Calculated properties

With r2SCAN+D3(BJ), we obtain for substitutional Zr on the Nb site (Zr_Nb) (site 1 of 2) in Nb₃S₄ (space group P3̄m1) (1 out of 12) a unit-cell edge length a of 3.294 Å, a lattice parameter c of 12.71 Å, an average distance from the dopant site to its 6 nearest neighbors of 2.563 Å and an atomic volume change ΔΩ/Ω0 of 0.864 %.

With HSE, we obtain for La₃YSb₃Bi (space group Immm) (remark: doubtful: the average over energy may be far from the value at the Fermi level itself, and can even change the other way) an electronic density of states near the Fermi level (within about 0.4 eV) of 0.093 states/eV per atom.

Calculations on the (0 1 0) face of PtLaMg₂ (space group Cmcm) (d_slab = 5.2 Å) with r2SCAN+SOC yield a computed electronic band gap of 0.00 eV.

With r2SCAN+D3(BJ), we obtain for substitutional Bi on the S site (Bi_S) in ordered GaSe₀.₇₅S₀.₂₅ (space group C2/m) (1 out of 4) a unit-cell edge length a of 33.41 Å, a length of lattice vector b of 3.745 Å, a lattice parameter c of 6.420 Å, an average distance from the dopant site to its 3 nearest neighbors of 2.731 Å and an atomic volume change ΔΩ/Ω0 of 3.108 %.

Calculations on the (1 1 0) face of Cu₂Ag₃Au₂ (space group Cmmm) (d_slab = 12.0 Å) with GGA-PBEsol yield a computed electronic band gap of 0.00 eV.

Calculations on a neutral missing Zn atom (v_Zn) (next to 2 Ni and 7 Zn) in Zn₆Ni (space group Cmcm) (28-atom supercell) with r²SCAN yield an average nearest-neighbor outward relaxation at the defect site of -0.035 Å and a maximum host-atom displacement of 0.105 Å.

Calculations on the (112̄0) face of Eu₂O₂S (space group P3̄m1) (d_slab = 3.8 Å) with PBEsol+SOC yield an electronic density of states near the Fermi level (within about 0.2 eV) of 1.603 states/eV per atom, a largest local magnetic moment (spin contribution) of 6.080 Bohr magnetons and a maximum absolute m_orb over all atomic sites of 1.004 Bohr magnetons.

Calculations on substitutional vanadium on the Cr site in CrNaRb₂Cl₆ (space group Fm3̄m) (1 out of 4) with vdW-DF-cx yield a cell spin magnetic moment of 11 Bohr magnetons and a largest local magnetic moment (spin contribution) of 2.892 Bohr magnetons.

Calculations on substitutional P on the S site (P_S) (next to 3 W) in VW₃S₆Se₂ (space group Imm2) (1 out of 12) with GFN1-xTB (tight binding) (remark: doubtful: it relaxed to a cell whose proportions differ from the given one's by over 8%) yield an electronic density of states near the Fermi level (within about 0.4 eV) of 0.601 states/eV per atom.

With r2SCAN+SOC, we obtain for substitutional Sn on the In site (Sn_In) (site 3 of 5) in In₅N₃P₂ (space group Cm) (1 out of 15) (remark: doubtful: it includes the strain energy of another functional's geometry) a substitutional energy of 0.47 eV.

With r²SCAN, we obtain for a nanosheet of Ti₂HfTe₆ a vacuum work function of 4.96 eV.

With HISS, we obtain for the (010) surface of Ca2Cu2Sn (space group C2/c) (5.6 Å film) a computed electronic band gap of 0.00 eV.

With r²SCAN, we obtain for substitutional Sc on the vanadium site (Sc_V) (site 4 of 4) in vanadium oxydifluoride (space group P1) (1 out of 12) a cell spin magnetic moment of 10 Bohr magnetons and a largest local magnetic moment (spin contribution) of 1.371 Bohr magnetons.

Calculations on the (111) surface of Rb2TaCl6 (space group Fm-3m) (11.5 Å film) with r²SCAN yield a computed electronic band gap of 0.00 eV.

With revTPSS, we obtain for substitutional Fe on the Ag site (Fe_Ag) in AgNCO (space group Cmcm) (1 out of 8) (remark: doubtful: it includes the strain energy of another functional's geometry) a substitutional energy of 0.58 eV.

Calculations on Pd3Pt2Ag3 (space group Amm2) with r²SCAN yield an electronic density of states near the Fermi level (within about 0.4 eV) of 0.758 states/eV per atom and a mixing energy relative to Pt₅Ag₃ and Pd₅Ag₃ in the Amm2 structure of -16.62 meV atom⁻¹.